First-principles data

compound; space group; system; functional; remark; result
amorphous form of Ga2O3; -; "O atom (bonded to 3 Ga; 2.69 Å from the defect) at an O vacancy holding one H (charge +1; as H on metal; the missing O was bonded to 3 Ga; nearest metals Ga at 1.8 Å, Ga at 2.1 Å, Ga at 2.4 Å, Ga at 3.2 Å and Ga at 3.5 Å)"; HSE06 on r2SCAN geometries; "such values missed their lab check; a learned potential made the glass"; ¹⁷O quadrupole coupling constant (C_Q) 5.12 MHz
hydroxylated m-ZrO2(-111) slab carrying 2.3 terminal OH, 2.3 bridging OH and 2.3 H2O per square nanometre; -; "reaction O-H* + Si2Cl6 → O-Si(SiCl3)Cl2* + HCl (first ligand exchange; SiCl3 = trichlorosilyl), lateral cell size 1.33 nm²"; r2SCAN+rVV10; "other bonds change too; the saddle covers only a later part of the step; so low a frequency is only rough"; lower limit of the transition-state imaginary vibrational frequency 45 cm^-1
tin-doped TiO2 in the anatase (I41/amd) structure (Sn on 3.12% of Ti sites, 9.1×10²⁰ Sn atoms per cm³); -; non-SOC calculation, ordered array of neutral impurities, host at its undoped r2SCAN lattice constants; TASK on r2SCAN geometries; not checked against measurements; "CB velocity ratio (doped/undoped, corrected for zone folding, at the EF expected for 1 e⁻ per dopant) 0.98; conduction-band spectral weight after unfolding, at the energy one electron per impurity atom would reach 90 %; projection of the conduction band onto Sn atoms at the Fermi energy for one electron per dopant atom 0.0 %; projected weight of the undoped conduction band on the atom to be replaced, at the level one electron per dopant would reach 3.0 %"
amorphous HfO2 on amorphous SiO2; -; "O atom (bonded to 3 Hf at 2.01 to 2.14 Å; 2.9 Å from the defect's centre; 2.4 Å into the amorphous HfO2 from the interface) at an O vacancy with added 2 H (charge 0; 0.6 Å into the amorphous HfO2 from the interface) in a stack"; PBEsol ΔSCF on HSE06 geometries; "atoms' shifts narrowly missed their lab check; one small model of the interface; includes a wider rearrangement of the stack"; "O 1s core-level shift relative to the same atom in the defect-free structure -0.14 eV; O 1s core-level shift in the initial-state approximation, with respect to the same atom in the absence of the defect -0.05 eV; final-state relaxation contribution to the O 1s BE shift vs. the same atom with no defect -0.09 eV"
HfO2; Pca21; C on O's site next to C on O's site, charge +1, spin 1/2, on the O site with 4 Hf at a mean 2.18 Å and the O site with 4 Hf at a mean 2.18 Å, about C1 symmetry, nucleus: Hf with 6 O at 2.02 to 2.26 Å and 1 C at 2.43 Å, 2.43 Å from the atom with the most spin; HSE06; "hardly checked against measurements for such a metal; the electron may be partly the host's own; the orbital term is left out, and may be large; the isotropic part lacks core polarization"; "¹⁷⁷Hf isotropic hyperfine parameter a_iso -12.2 MHz; axial part (A∥ − A_iso)/2 of the ¹⁷⁷Hf hyperfine tensor -0.51 MHz"
fluorinated hexagonal (wurtzite) ZnO(10-10) with a surface F density of 11.9 nm⁻²; -; "surface O atom (bonded to 3 Zn; 2.7 Å below the adsorbate-free surface's top heavy atom) beside intact adsorbed SiMe2(NMe2)2, coverage = 0.75/nm2"; r2SCAN ΔSCF on r2SCAN+rVV10 geometries; "its lab check passed, but had no case like this; the surface is metastable, as it has a lower form; a bond of the surface opens"; "BE(O 1s) relative to E_vac of the surface prior to adsorption (single-line experimental calibration) 536.52 eV; XPS chemical shift of O 1s from the substrate component -0.65 eV; O 1s BE shift from the substrate line (initial-state part only) -0.86 eV; final-state relaxation term in BE(O 1s) − BE(substrate O 1s) 0.21 eV"
SiCO glass without hydrogen (carbon content 9 at.%, represented by Si42C10O64); -; reaction Si-C + HBr → Si-Br + H-C of one molecule with one Si-C bond, attack at Si bearing 2 O and 2 C, at one 1.88 Å bond selected for a low-energy TS, leaving C attached to 4 Si with its other bonds at 87°, 109° and 139° to this one; transition-state theory on r2SCAN+rVV10; "not checked against measurements; the glass is a bond-switching model; may be several orders of magnitude too high; rough, as the saddle's unstable mode wasn't resolved; no tunnelling or back reaction"; "common logarithm of the rate constant in s⁻¹ at T = 25 °C, given a molecule neighboring the bond -18.6; reaction rate per bond at 25 °C in equilibrium with a gas reservoir at 1 bar (log10 of the value in s⁻¹) -18.9"
single magnesium adatom at an A-type step, with its square microfacet, on Zn(0001); -; -; transition-state theory on r2SCAN+rVV10; "this method missed its lab check on barriers; the prefactor is assumed, and may be tenfold off; only a scale, as the barrier is under 3 kT"; "per-path rate constant for interlayer exchange down the step at 25 °C 1.4e+12 s⁻¹; per-path rate constant for interlayer exchange down the step at 100 °C 1.7e+12 s⁻¹; per-path rate constant for interlayer exchange down the step at 250 °C 2e+12 s⁻¹; per-path rate constant for interlayer exchange down the step at 400 °C 2.2e+12 s⁻¹"
an extra Ar atom in amorphous Ti35Al15N50; -; in one cell, at the most stable site, with nearby atoms Ti 2.44, Al 2.70, N 2.70, N 2.76, Ti 2.89, Ti 3.03 Å away, without zero-point energy; RPBE on rescaled r2SCAN geometries; "not checked against measurements; the glass itself settled at a site, which makes this unsure; a most stable site has a host atom moved to another place, and a lower one may have been missed; a learned potential made the glass"; solution energy at the most stable site per atom, from Ar gas 2.91 eV
diffusion of the F interstitial or interstitialcy along the Σ3 (111)[1-10] symmetric tilt grain boundary in rock-salt TiN; -; -; PBEsol; not checked against measurements; energy change on moving the defect from bulk TiN to the boundary (negative if energetically favourable) -1.98 eV
amorphous 1:3:6 indium-gallium-zinc oxide; -; "O atom (bonded to 1 Ga and 2 Zn; 3.01 Å from the defect) at an O vacancy (charge +2; the missing O was bonded to 1 Ga and 3 Zn; nearest metals Zn at 2.3 Å, Zn at 2.5 Å, Zn at 2.6 Å, Ga at 2.8 Å and Zn at 3.2 Å)"; LAK on r2SCAN geometries; "such values missed their lab check; a learned potential made the glass; includes a lasting rearrangement of the glass"; ¹⁷O quadrupole coupling constant (C_Q) 4.05 MHz
Nb; Im-3m; Ta migration by the vacancy mechanism, path: the lowest for long-range travel, on Nb's site, paired with a vacancy of Nb; PBEsol; "this method makes the host too soft in shear; an unconfirmed saddle; this method missed its lab check"; "strain derivative of the migration barrier for biaxial strain in the (110) plane (tensile positive), minimum over orientations -75 meV/%; highest slope of migration energy vs. tensile biaxial strain in the (110) plane among hop orientations 78 meV/%; strain coefficient of the migration energy under uniaxial tension along [100] 1 meV/%"
aqueous conversion of [Mg(C2H3O2)(OH)(H2O)4] (octahedral, singlet, ligand bound by 1 carboxyl O) to [Mg(C2H3O2)(OH)(H2O)2] (trigonal bipyramidal, singlet, ligand bound by 2 carboxyl O); -; "balanced by liquid water; ligand, in any protonation state: acetate"; LC-ωPBE-D3(BJ)/SMD//B3LYP-D4 with no outer waters; not checked against measurements; standard Gibbs energy change (ΔG°, 25 °C) -2.9 kJ/mol
wurtzite GaN; P63mc; Os on Ga's site, charge +2, spin 1/2, about Cs symmetry, nucleus: Os with 4 N at 1.88 to 1.96 Å, part of the defect and with the most spin; r2SCAN on HSE06 geometries; "transition-metal guests' couplings missed their lab check; the orbital term is left out, and may be large; the isotropic part lacks core polarization; in a test radical the isotropic part was over 25% off the all-electron value"; ¹⁸⁹Os anisotropic hyperfine parameter b (A∥ = a + 2b) -59.1 MHz
amorphous In-Zn oxide (In:Zn = 5:1); -; "11 O atoms (those within 4 Å of the defect) at interstitial H (charge -1; as H on metal; nearest metals In at 1.8 Å, In at 1.9 Å, In at 3.0 Å, In at 3.5 Å and Zn at 3.6 Å)"; r2SCAN; "not checked against measurements; a learned potential made the glass; usually not the lowest form at this charge; without the cell's charged background, about 0.2 eV higher per unit of positive charge"; average defect-induced change in the initial-state O 1s binding energy of the same atoms -0.09 eV
GeCl4 + CH3CH2OH → GeCl3OCH2CH3 + HCl TS (protolysis, gas phase); -; on the S = 0 spin surface; ωB97X-D3(BJ); -; "imaginary frequency magnitude 362 cm^-1; Hirshfeld fragment charge (first reactant) -0.18 e"